formula & symmetry & method & volume [Å³ per atom] \\
\hline
TaPtCu & P$\bar{6}$m2 & GGA-PBEsol & 14.6 \\
TiSTe & C2/m & r2SCAN+rVV10 & 24.5 \\